DFT results

According to DFT-HSE06, a complex of a missing Al atom and Si replacing Al in zinc-blende AlAs (F-43m) (global-minimum configuration found for each charge state) (remark: the spin is unsure; not checked against measurements) has a relaxation volume (charge 0) of -12.6 Å³, a slope of the formation energy with tensile biaxial strain in the (001) plane (charge 0, minimum over orientations) of 23 meV/%, a slope of the formation energy with tensile biaxial strain in the (001) plane (charge 0, maximum over orientations) of 82 meV/%, a slope of the formation energy with tensile strain under uniaxial stress along [110] (charge 0, minimum over orientations) of -16 meV/% and a slope of the formation energy with tensile strain under uniaxial stress along [110] (charge 0, maximum over orientations) of 47 meV/%.
At the DFT-HSE06 level, S on As's site next to a vacancy of Ga in zinc-blende GaAs (F-43m) (in its lowest form at each charge) shows a relaxation volume (charge -2, Fermi level at the valence band top) of -16.9 Å³, a relaxation volume (charge -2, Fermi level at the conduction band bottom) of -54.4 Å³, a slope of the formation energy with tensile biaxial strain in the (001) plane (charge -2, Fermi level at the valence band top) of 87 meV/%, a slope of the formation energy with tensile strain under uniaxial stress along [110] (charge -2, Fermi level at the valence band top, minimum over orientations) of 34 meV/% and a slope of the formation energy with tensile strain under uniaxial stress along [110] (charge -2, Fermi level at the valence band top, maximum over orientations) of 51 meV/%.
According to RPBE, P replacing Zr in rock-salt ZrN (Fm-3m) (remark: not checked against measurements) has a relaxation volume of -0.2 Å³, a slope of the formation energy with tensile biaxial strain in the (001) plane of 5 meV/% and a slope of the formation energy with tensile strain under uniaxial stress along [100] of 2 meV/%.
According to DFT-r2SCAN, a complex of the O self-interstitial and Zr replacing Ga in monoclinic Ga2O3 (global-minimum configuration found for each charge state) (remark: the pair may not be bound; not checked against measurements) has a relaxation volume (charge +2, Fermi level at the valence band top) of 15.5 Å³ and a relaxation volume (charge +2, Fermi level at the conduction band bottom) of 30.0 Å³.
At the DD-r2SCAN level, a complex of Zr replacing Hf and F replacing O in ferroelectric orthorhombic HfO2 (global-minimum configuration found for each charge state) (remark: not checked against measurements) shows a relaxation volume (charge +1, Fermi level at the valence band top) of 0.9 Å³, a relaxation volume (charge +1, Fermi level at the conduction band bottom) of 2.7 Å³, a slope of the formation energy with tensile biaxial strain in the (001) plane (charge +1, Fermi level at the valence band top) of -17 meV/% and a slope of the formation energy with tensile strain under uniaxial stress along [100] (charge +1, Fermi level at the valence band top) of -25 meV/%.
According to DFT-HSE06, a complex of Sc replacing Si and O replacing C in 4H-SiC (global-minimum configuration found for each charge state) (remark: not checked against measurements) has a relaxation volume (charge +1, Fermi level at the valence band top) of 6.2 Å³, a relaxation volume (charge +1, Fermi level at the conduction band bottom) of 6.6 Å³, a slope of the formation energy with tensile biaxial strain in the (001) plane (charge +1, Fermi level at the valence band top) of -264 meV/%, a slope of the formation energy with tensile strain under uniaxial stress along [100] (charge +1, Fermi level at the valence band top, minimum over orientations) of -123 meV/% and a slope of the formation energy with tensile strain under uniaxial stress along [100] (charge +1, Fermi level at the valence band top, maximum over orientations) of -67 meV/%.
According to DFT-r2SCAN, a complex of O at an interstitial site and a substitutional Pt atom in diamond cubic Si (global-minimum configuration found for each charge state) has a relaxation volume (charge -1, Fermi level at the valence band top) of 10.2 Å³, a relaxation volume (charge -1, Fermi level at the conduction band bottom) of 13.0 Å³, a slope of the formation energy with tensile biaxial strain in the (001) plane (charge -1, Fermi level at the valence band top, minimum over orientations) of -124 meV/%, a slope of the formation energy with tensile biaxial strain in the (001) plane (charge -1, Fermi level at the valence band top, maximum over orientations) of 14 meV/%, a slope of the formation energy with tensile strain under uniaxial stress along [110] (charge -1, Fermi level at the valence band top, minimum over orientations) of -138 meV/% and a slope of the formation energy with tensile strain under uniaxial stress along [110] (charge -1, Fermi level at the valence band top, maximum over orientations) of 22 meV/%.
According to DD-r2SCAN, a complex of a substitutional S atom and a substitutional Bi atom in diamond-cubic Ge (Fd-3m) (global-minimum configuration found for each charge state) has a relaxation volume (charge -1, Fermi level at the valence band top) of 16.3 Å³, a relaxation volume (charge -1, Fermi level at the conduction band bottom) of 8.6 Å³, a slope of the formation energy with tensile biaxial strain in the (001) plane (charge -1, Fermi level at the valence band top, minimum over orientations) of -149 meV/%, a slope of the formation energy with tensile biaxial strain in the (001) plane (charge -1, Fermi level at the valence band top, maximum over orientations) of 4 meV/%, a slope of the formation energy with tensile strain under uniaxial stress along [110] (charge -1, Fermi level at the valence band top, minimum over orientations) of -92 meV/% and a slope of the formation energy with tensile strain under uniaxial stress along [110] (charge -1, Fermi level at the valence band top, maximum over orientations) of 21 meV/%.
According to DD-r2SCAN, a complex of H at an interstitial site and Ti replacing Hf in zircon-type HfSiO4 (global-minimum configuration found for each charge state) (remark: the pair may not be bound; not checked against measurements) has a relaxation volume (charge -2, Fermi level at the valence band top) of 2.6 Å³ and a relaxation volume (charge -2, Fermi level at the conduction band bottom) of -5.2 Å³.
At the DFT-HSE06 level, Sc on Zn's site next to a vacancy of Zn in wurtzite ZnO (P63mc) (in the lowest form on its migration path) (remark: a rival form or path lies close; not checked against measurements) shows a relaxation volume (charge -1, Fermi level at the valence band top) of 3.2 Å³ and a relaxation volume (charge -1, Fermi level at the conduction band bottom) of 0.6 Å³.
According to DFT-HSE06, a complex of the C self-interstitial and a substitutional Si atom in C (Fd-3m) (global-minimum configuration found for each charge state) has a relaxation volume (charge 0) of 19.1 Å³, a slope of the formation energy with tensile biaxial strain in the (001) plane (charge 0, minimum over orientations) of -1176 meV/%, a slope of the formation energy with tensile biaxial strain in the (001) plane (charge 0, maximum over orientations) of -603 meV/%, a slope of the formation energy with tensile strain under uniaxial stress along [110] (charge 0, minimum over orientations) of -631 meV/% and a slope of the formation energy with tensile strain under uniaxial stress along [110] (charge 0, maximum over orientations) of -276 meV/%.
According to DFT-HSE06, Ca on Al's site next to interstitial Cu in alpha-Al2O3 (R-3c) (in its lowest form at each charge) (remark: not checked against measurements) has a relaxation volume (charge 0) of 22.2 Å³, a slope of the formation energy with tensile biaxial strain in the (001) plane (charge 0) of -597 meV/% and a slope of the formation energy with tensile strain under uniaxial stress along [100] (charge 0) of -209 meV/%.
According to DD-r2SCAN, Cl on Te's site next to a vacancy of Cd in zinc-blende CdTe (F-43m) (in its lowest form at each charge) (remark: not checked against measurements) has a relaxation volume (charge +1, Fermi level at the valence band top) of -6.8 Å³, a relaxation volume (charge +1, Fermi level at the conduction band bottom) of 6.6 Å³, a slope of the formation energy with tensile biaxial strain in the (001) plane (charge +1, Fermi level at the valence band top, minimum over orientations) of -14 meV/%, a slope of the formation energy with tensile biaxial strain in the (001) plane (charge +1, Fermi level at the valence band top, maximum over orientations) of 62 meV/%, a slope of the formation energy with tensile strain under uniaxial stress along [110] (charge +1, Fermi level at the valence band top, minimum over orientations) of -11 meV/% and a slope of the formation energy with tensile strain under uniaxial stress along [110] (charge +1, Fermi level at the valence band top, maximum over orientations) of 58 meV/%.
According to DD-r2SCAN, a complex of Si replacing Y and Al replacing Y in cubic Y2O3 (global-minimum configuration found for each charge state) (remark: not checked against measurements) has a relaxation volume (charge -1, Fermi level at the valence band top) of -8.7 Å³, a relaxation volume (charge -1, Fermi level at the conduction band bottom) of -13.4 Å³, a slope of the formation energy with tensile biaxial strain in the (001) plane (charge -1, Fermi level at the valence band top, minimum over orientations) of 46 meV/%, a slope of the formation energy with tensile biaxial strain in the (001) plane (charge -1, Fermi level at the valence band top, maximum over orientations) of 111 meV/%, a slope of the formation energy with tensile strain under uniaxial stress along [110] (charge -1, Fermi level at the valence band top, minimum over orientations) of 4 meV/% and a slope of the formation energy with tensile strain under uniaxial stress along [110] (charge -1, Fermi level at the valence band top, maximum over orientations) of 76 meV/%.
At the DFT-PBEsol level, interstitial Ag in rutile GeO2 (P42/mnm) (in the lowest form on its migration path) (remark: a rival form or path lies close; not checked against measurements) shows a relaxation volume (charge +1, Fermi level at the valence band top) of 20.6 Å³ and a relaxation volume (charge +1, Fermi level at the conduction band bottom) of 28.8 Å³.
According to DFT-HSE06, La on Zr's site next to Ti on Zr's site in monoclinic ZrO2 (P21/c) (in its lowest form at each charge) (remark: not checked against measurements) has a relaxation volume (charge -1, Fermi level at the valence band top) of 10.0 Å³, a relaxation volume (charge -1, Fermi level at the conduction band bottom) of 10.6 Å³, a slope of the formation energy with tensile biaxial strain in the (001) plane (charge -1, Fermi level at the valence band top) of -118 meV/% and a slope of the formation energy with tensile strain under uniaxial stress along [100] (charge -1, Fermi level at the valence band top) of -85 meV/%.
At the DD-r2SCAN level, a complex of Ga replacing In and Ga replacing In in cubic In2O3 (global-minimum configuration found for each charge state) (remark: the pair may not be bound; not checked against measurements) shows a relaxation volume (charge 0) of -16.2 Å³, a slope of the formation energy with tensile biaxial strain in the (001) plane (charge 0, minimum over orientations) of 172 meV/%, a slope of the formation energy with tensile biaxial strain in the (001) plane (charge 0, maximum over orientations) of 201 meV/%, a slope of the formation energy with tensile strain under uniaxial stress along [110] (charge 0, minimum over orientations) of 35 meV/% and a slope of the formation energy with tensile strain under uniaxial stress along [110] (charge 0, maximum over orientations) of 84 meV/%.
At the DFT-r2SCAN level, H at an interstitial site in TiTaN2 (I41/amd) (lowest-energy site, H coordinated by 2 Ta, 2 Ti and 4 N) (remark: the real crystal is probably full of vacancies, unlike this ideal one; rough, from a coarse k-mesh) shows a relaxation volume of 4.5 Å³.
At the DFT-r2SCAN level, a complex of Zn replacing Al and Mg replacing Al in wurtzite AlN (P63mc) (global-minimum configuration found for each charge state) (remark: not checked against measurements) shows a relaxation volume (charge -1, Fermi level at the valence band top) of 8.1 Å³, a relaxation volume (charge -1, Fermi level at the conduction band bottom) of 1.4 Å³, a slope of the formation energy with tensile biaxial strain in the (001) plane (charge -1, Fermi level at the valence band top) of -327 meV/%, a slope of the formation energy with tensile strain under uniaxial stress along [100] (charge -1, Fermi level at the valence band top, minimum over orientations) of -123 meV/% and a slope of the formation energy with tensile strain under uniaxial stress along [100] (charge -1, Fermi level at the valence band top, maximum over orientations) of -114 meV/%.
According to DFT-r2SCAN, interstitial Sn in BN (F-43m) (in the lowest form on its migration path) (remark: a rival form or path lies close; not checked against measurements) has a relaxation volume (charge +2, Fermi level at the valence band top) of 27.2 Å³ and a relaxation volume (charge +2, Fermi level at the conduction band bottom) of 28.3 Å³.
At the DFT-r2SCAN level, Mo at an interstitial site in α-GaN (in the lowest-lying minimum on its diffusion path) (remark: not checked against measurements) shows a relaxation volume (charge +3, Fermi level at the valence band top) of 20.0 Å³ and a relaxation volume (charge +3, Fermi level at the conduction band bottom) of 37.2 Å³.
At the DFT-PBEsol level, F at an interstitial site in ZrSiO4 (I41/amd) (in the lowest-lying minimum on its diffusion path) (remark: a rival form or path lies close; not checked against measurements) shows a relaxation volume (charge +1, Fermi level at the valence band top) of 7.6 Å³ and a relaxation volume (charge +1, Fermi level at the conduction band bottom) of 11.8 Å³.
At the DFT-HSE06 level, Os replacing In in zinc-blende InP (F-43m) (global-minimum configuration found for each charge state) shows a relaxation volume (charge +1, Fermi level at the valence band top) of -14.9 Å³, a relaxation volume (charge +1, Fermi level at the conduction band bottom) of -0.8 Å³, a slope of the formation energy with tensile biaxial strain in the (001) plane (charge +1, Fermi level at the valence band top) of 60 meV/% and a slope of the formation energy with tensile strain under uniaxial stress along [110] (charge +1, Fermi level at the valence band top) of 30 meV/%.
At the DD-r2SCAN level, a complex of C replacing N and B replacing Si in sinoite (Si2N2O) (global-minimum configuration found for each charge state) (remark: the pair may not be bound; not checked against measurements) shows a relaxation volume (charge -2, Fermi level at the valence band top) of 2.2 Å³, a relaxation volume (charge -2, Fermi level at the conduction band bottom) of -18.0 Å³, a slope of the formation energy with tensile biaxial strain in the (001) plane (charge -2, Fermi level at the valence band top) of -32 meV/% and a slope of the formation energy with tensile strain under uniaxial stress along [100] (charge -2, Fermi level at the valence band top) of -26 meV/%.
According to RPBE, He at an interstitial site in WC-type TaN (in the lowest-lying minimum on its diffusion path) (remark: not checked against measurements) has a relaxation volume of 5.0 Å³.
At the DFT-HSE06 level, a complex of Sr replacing La and Sr replacing La in rhombohedral perovskite LaAlO3 (global-minimum configuration found for each charge state) (remark: rough, as the host's stress is far from linear; the pair may not be bound; not checked against measurements) shows a relaxation volume (charge -2, Fermi level at the valence band top) of 1.2 Å³, a relaxation volume (charge -2, Fermi level at the conduction band bottom) of 4.1 Å³, a slope of the formation energy with tensile biaxial strain in the (001) plane (charge -2, Fermi level at the valence band top) of 12 meV/%, a slope of the formation energy with tensile strain under uniaxial stress along [100] (charge -2, Fermi level at the valence band top, minimum over orientations) of -10 meV/% and a slope of the formation energy with tensile strain under uniaxial stress along [100] (charge -2, Fermi level at the valence band top, maximum over orientations) of 13 meV/%.
At the DFT-HSE06 level, a complex of the O self-interstitial and Ge replacing Si in alpha-quartz SiO2 (P3221) (global-minimum configuration found for each charge state) (remark: not checked against measurements) shows a relaxation volume (charge -1, Fermi level at the valence band top) of 13.7 Å³ and a relaxation volume (charge -1, Fermi level at the conduction band bottom) of -3.2 Å³.
At the DFT-r2SCAN level, Tc replacing Si in zinc-blende Si0.5Ge0.5 (F-43m) (alloy with ordered site occupancies, energetically preferred defect structure taken separately for each charge) (remark: not checked against measurements) shows a relaxation volume (charge +1, Fermi level at the valence band top) of 4.7 Å³, a relaxation volume (charge +1, Fermi level at the conduction band bottom) of 1.9 Å³, a slope of the formation energy with tensile biaxial strain in the (001) plane (charge +1, Fermi level at the valence band top) of -32 meV/% and a slope of the formation energy with tensile strain under uniaxial stress along [110] (charge +1, Fermi level at the valence band top) of -15 meV/%.
According to DFT-r2SCAN, interstitial N in MoP (P-6m2) (most stable site, N next to 1 P and 3 Mo, host P displaced off the lattice sites) (remark: rough, from a coarse k-mesh) has a relaxation volume of 12.4 Å³.